Computed values

1. aqueous complexation reaction [Cr(H2O)6]³⁺ + NO3⁻ = [Cr(NO3)(H2O)5]²⁺ + H2O, ligand, in any protonation state: nitrate: ωB97M-V/C-PCM//B3LYP-D4 with no outer waters (remark: the same calculation in ωB97M-V/SMD missed its lab check) log₁₀ K_bind (25 °C) 8.7
2. solution-phase equilibrium C2H8N2 + [Ru(H2O)6]²⁺ ⇌ [Ru(C2H8N2)(H2O)4]²⁺ + 2 H2O (solvent: water), ligand, in any protonation state: ethylenediamine: ωB97M-V/SMD//B3LYP-D4 with 12 explicit outer waters (remark: this method missed its lab check; the method's mean absolute error on like measurements is 1.8 log units; a structure keeps a stray imaginary mode) log₁₀ K_bind (25 °C) 18.8, ΔG°_rxn(25 °C) -107.5 kJ mol⁻¹
3. the aqueous equilibrium [Fe(H2O)6]³⁺ + C2H3N ⇌ [Fe(C2H3N)(H2O)5]³⁺ + H2O, ligand, in any protonation state: acetonitrile: r2SCAN-D4/SMD//B3LYP-D4 with 12 explicit outer waters (remark: the same calculation in ωB97M-V/SMD missed its lab check; the method's mean absolute error on like measurements is 1.9 log units; a structure keeps a stray imaginary mode) log₁₀ K_bind (25 °C) -2.1
4. ligand exchange [Fe(H2O)6]²⁺ + C2H4NO2⁻ ⇄ [Fe(C2H4NO2)(H2O)4]⁺ + 2 H2O in aqueous medium, ligand, in any protonation state: glycinate: ωB97M-V/C-PCM//B3LYP-D4 with no outer waters (remark: the same calculation in ωB97M-V/SMD missed its lab check) log₁₀ K_bind (25 °C) 16.4
5. the aqueous equilibrium [Zn(H2O)6]²⁺ + C7H6N2 ⇌ [Zn(C7H6N2)(H2O)5]²⁺ + H2O, ligand, in any protonation state: benzimidazole: ωB97M-V/SMD//B3LYP-D4 with 12 explicit outer waters (remark: this method missed its lab check; the method's mean absolute error on like measurements is 1.8 log units) log₁₀ K_bind (25 °C) 5.3, ΔG°_rxn(25 °C) -30.5 kJ mol⁻¹
6. the aqueous equilibrium [Zn(H2O)6]²⁺ + Cl⁻ ⇌ [ZnCl(H2O)5]⁺ + H2O: ωB97M-V/C-PCM//B3LYP-D4 with no outer waters (remark: the same calculation in ωB97M-V/SMD missed its lab check) log₁₀ K_bind (25 °C) 7.1
7. aqueous equilibrium [Ce(H2O)8]³⁺ + HPO4²⁻ ⇌ [Ce(HPO4)(H2O)8]⁺, ligand, in any protonation state: phosphate: ωB97M-V/SMD//B3LYP-D4 with no outer waters (remark: this method missed its lab check; the method's mean absolute error on like measurements is 8.1 log units) log₁₀ K_bind (25 °C) 13.9, ΔG°_rxn(25 °C) -79.4 kJ mol⁻¹
8. solution-phase equilibrium C4H4O5²⁻ + [Co(H2O)6]²⁺ ⇌ [Co(C4H4O5)(H2O)3]⁰ + 3 H2O (solvent: water), ligand, in any protonation state: L-malate: PBE0-D3(BJ)/SMD//B3LYP-D4 with 12 explicit outer waters (remark: the same calculation in ωB97M-V/SMD missed its lab check; the method's mean absolute error on like measurements is 2.2 log units) log₁₀ K_bind (25 °C) 8.7
9. the aqueous equilibrium [Al(H2O)6]³⁺ + Cl⁻ ⇌ [AlCl(H2O)5]²⁺ + H2O: ωB97M-V/SMD//B3LYP-D4 with 12 explicit outer waters (remark: this method missed its lab check; the method's mean absolute error on like measurements is 1.8 log units) log₁₀ K_bind (25 °C) -4.2, ΔG°_rxn(25 °C) 24.0 kJ mol⁻¹
10. formation of [NiBr(H2O)5]⁺ from [Ni(H2O)6]²⁺ and Br⁻ in water with loss of H2O: r2SCAN-D4/SMD//B3LYP-D4 with no outer waters (remark: the same calculation in ωB97M-V/SMD missed its lab check; the method's mean absolute error on like measurements is 8.8 log units) log₁₀ K_bind (25 °C) 7.3
11. the aqueous equilibrium [Zn(H2O)6]²⁺ + C2H3N3 ⇌ [Zn(C2H3N3)(H2O)5]²⁺ + H2O, ligand, in any protonation state: 1,2,3-triazole: PBE0-D3(BJ)/SMD//B3LYP-D4 with 12 explicit outer waters (remark: the same calculation in ωB97M-V/SMD missed its lab check; the method's mean absolute error on like measurements is 2.2 log units) log₁₀ K_bind (25 °C) 2.1
12. reaction [Zn(H2O)6]²⁺ + H2PO2⁻ ⇌ [Zn(H2PO2)(H2O)5]⁺ + H2O in aqueous solution, ligand, in any protonation state: hypophosphite: PBE0-D3(BJ)/SMD//B3LYP-D4 with 12 explicit outer waters (remark: the same calculation in ωB97M-V/SMD missed its lab check; the method's mean absolute error on like measurements is 2.2 log units) log₁₀ K_bind (25 °C) 1.3
13. the aqueous equilibrium [Ag(H2O)5]⁺ + S2O3²⁻ ⇌ [Ag(S2O3)(H2O)]⁻ + 4 H2O, ligand, in any protonation state: thiosulfate: LC-ωPBE-D3(BJ)/SMD//B3LYP-D4 with no outer waters (remark: the same calculation in ωB97M-V/SMD missed its lab check; the method's mean absolute error on like measurements is 8.8 log units; a structure keeps a stray imaginary mode) log₁₀ K_bind (25 °C) 18.5
14. the aqueous equilibrium [Cu(C2H3O2)(H2O)] + C2H3O2⁻ ⇌ [Cu(C2H3O2)2]⁻ + H2O, ligand, in any protonation state: acetate: LC-ωPBE-D3(BJ)/SMD//B3LYP-D4 with no outer waters (remark: the same calculation in ωB97M-V/SMD missed its lab check; the method's mean absolute error on like measurements is 8.8 log units) log₁₀ K_bind (25 °C) 5.4
15. the aqueous equilibrium [CdCl2(H2O)4] + Cl⁻ ⇌ [CdCl3(H2O)3]⁻ + H2O: ωB97M-V/SMD//B3LYP-D4 with 12 explicit outer waters (remark: this method missed its lab check; the method's mean absolute error on like measurements is 1.8 log units) log₁₀ K_bind (25 °C) 1.3, ΔG°_rxn(25 °C) -7.3 kJ mol⁻¹
16. conversion of aqueous [Ni(H3SiO4)(H2O)5]⁺ and H3SiO4⁻ into dissolved [Ni(H3SiO4)2(H2O)4] plus H2O, ligand, in any protonation state: silicate: ωB97M-V/C-PCM//B3LYP-D4 with no outer waters (remark: the same calculation in ωB97M-V/SMD missed its lab check) log₁₀ K_bind (25 °C) 10.6
17. aqueous equilibrium [AuI2]⁻ + I⁻ ⇌ [AuI3]²⁻: ωB97M-V/SMD//B3LYP-D4 with no outer waters (remark: this method missed its lab check; the method's mean absolute error on like measurements is 8.1 log units) log₁₀ K_bind (25 °C) -4.8, ΔG°_rxn(25 °C) 27.6 kJ mol⁻¹
18. solution-phase equilibrium C2H6O7P2²⁻ + [Cd(H2O)7]²⁺ ⇌ [Cd(C2H6O7P2)(H2O)4]⁰ + 3 H2O (solvent: water), ligand, in any protonation state: 1-hydroxyethane-1,1-diphosphonate: ωB97M-V/C-PCM//B3LYP-D4 with no outer waters (remark: the same calculation in ωB97M-V/SMD missed its lab check) log₁₀ K_bind (25 °C) 21.9
19. aqueous complex formation ([Zn(H2O)6]^2+ + C4H4O4^2- = [Zn(C4H4O4)(H2O)5] + H2O), ligand, in any protonation state: succinate: ωB97M-V/SMD//B3LYP-D4 with no outer waters (remark: this method missed its lab check; the method's mean absolute error on like measurements is 8.1 log units) log₁₀ K_bind (25 °C) 10.8, ΔG°_rxn(25 °C) -61.6 kJ mol⁻¹
20. the aqueous equilibrium [Hg(H2O)6]²⁺ + C2O4²⁻ ⇌ [Hg(C2O4)(H2O)3] + 3 H2O, ligand, in any protonation state: oxalate: PBE0-D3(BJ)/SMD//B3LYP-D4 with no outer waters (remark: the same calculation in ωB97M-V/SMD missed its lab check; the method's mean absolute error on like measurements is 8.8 log units) log₁₀ K_bind (25 °C) 15.0
21. aqueous complex formation ([Hg(NH3)5]^2+ + NH3 = [Hg(NH3)6]^2+): DLPNO-CCSD(T)/CBS//B3LYP-D4 plus ωB97M-V/SMD solvation with no outer waters (remark: the same calculation in ωB97M-V/SMD missed its lab check; the method's mean absolute error on like measurements is 9.5 log units) log₁₀ K_bind (25 °C) -3.5
22. aqueous-phase ligand exchange [Cu(H2O)4]⁺ + C4H5NO4²⁻ → [Cu(C4H5NO4)(H2O)]⁻ + 3 H2O, ligand, in any protonation state: L-aspartate: r2SCAN-D4/SMD//B3LYP-D4 with 12 explicit outer waters (remark: the same calculation in ωB97M-V/SMD missed its lab check; the method's mean absolute error on like measurements is 1.9 log units) log₁₀ K_bind (25 °C) 11.9
23. reaction of [Mg(H2O)6]²⁺ with NH3 in water to give [Mg(NH3)(H2O)5]²⁺ and H2O: r2SCAN-D4/SMD//B3LYP-D4 with no outer waters (remark: the same calculation in ωB97M-V/SMD missed its lab check; the method's mean absolute error on like measurements is 8.8 log units) log₁₀ K_bind (25 °C) 1.8
24. aqueous-phase ligand exchange [Zn(C6H4O2)(H2O)4] + C6H4O2²⁻ → [Zn(C6H4O2)2]²⁻ + 4 H2O, ligand, in any protonation state: catecholate: r2SCAN-D4/SMD//B3LYP-D4 with no outer waters (remark: the same calculation in ωB97M-V/SMD missed its lab check; the method's mean absolute error on like measurements is 8.8 log units) log₁₀ K_bind (25 °C) 22.1
25. aqueous-phase ligand exchange [Al(C6H4O2)(H2O)4]⁺ + C6H4O2²⁻ → [Al(C6H4O2)2(H2O)2]⁻ + 2 H2O, ligand, in any protonation state: catecholate: ωB97M-V/SMD//B3LYP-D4 with no outer waters (remark: this method missed its lab check; the method's mean absolute error on like measurements is 8.1 log units) log₁₀ K_bind (25 °C) 33.4, ΔG°_rxn(25 °C) -190.5 kJ mol⁻¹
26. reaction of [Pd(H2O)4]²⁺ with NH3 in water to give [Pd(NH3)(H2O)3]²⁺ and H2O: ωB97M-V/C-PCM//B3LYP-D4 with no outer waters (remark: the same calculation in ωB97M-V/SMD missed its lab check) log₁₀ K_bind (25 °C) 16.5
27. aqueous complexation reaction [Ru(H2O)6]³⁺ + C6H4N3⁻ = [Ru(C6H5N3)(OH)(H2O)4]²⁺ + H2O, ligand, in any protonation state: benzotriazole: ωB97M-V/SMD//B3LYP-D4 with 12 explicit outer waters (remark: this method missed its lab check; the method's mean absolute error on like measurements is 1.8 log units) log₁₀ K_bind (25 °C) 14.3, ΔG°_rxn(25 °C) -81.5 kJ mol⁻¹
28. Br⁻ binding to [AuBr2(H2O)2]⁺ in water (giving [AuBr3(H2O)] + H2O): PBE0-D3(BJ)/SMD//B3LYP-D4 with 12 explicit outer waters (remark: the same calculation in ωB97M-V/SMD missed its lab check; the method's mean absolute error on like measurements is 2.2 log units) log₁₀ K_bind (25 °C) 5.9
29. [Ru(H2O)6]³⁺(aq) + CO3²⁻(aq) ⇌ [Ru(HCO3)(OH)(H2O)4]⁺(aq) + H2O, ligand, in any protonation state: carbonate: ωB97M-V/C-PCM//B3LYP-D4 with no outer waters (remark: the same calculation in ωB97M-V/SMD missed its lab check) log₁₀ K_bind (25 °C) 56.5
30. the aqueous equilibrium [Pd(H2O)4]²⁺ + C2H8N2 ⇌ [Pd(C2H8N2)(H2O)2]²⁺ + 2 H2O, ligand, in any protonation state: ethylenediamine: r2SCAN-D4/SMD//B3LYP-D4 with no outer waters (remark: the same calculation in ωB97M-V/SMD missed its lab check; the method's mean absolute error on like measurements is 8.8 log units) log₁₀ K_bind (25 °C) 33.4
31. the aqueous equilibrium [Ag(H2O)5]⁺ + C2H3N3 ⇌ [Ag(C2H3N3)(H2O)2]⁺ + 3 H2O, ligand, in any protonation state: 1,2,4-triazole: PBE0-D3(BJ)/SMD//B3LYP-D4 with no outer waters (remark: the same calculation in ωB97M-V/SMD missed its lab check; the method's mean absolute error on like measurements is 8.8 log units; a structure keeps a stray imaginary mode) log₁₀ K_bind (25 °C) 5.7
32. reaction [Ni(H2O)6]²⁺ + C3H3N2⁻ ⇌ [Ni(C3H4N2)(OH)(H2O)4]⁺ + H2O in aqueous solution, ligand, in any protonation state: imidazole: r2SCAN-D4/SMD//B3LYP-D4 with 12 explicit outer waters (remark: the same calculation in ωB97M-V/SMD missed its lab check; the method's mean absolute error on like measurements is 1.9 log units) log₁₀ K_bind (25 °C) 14.1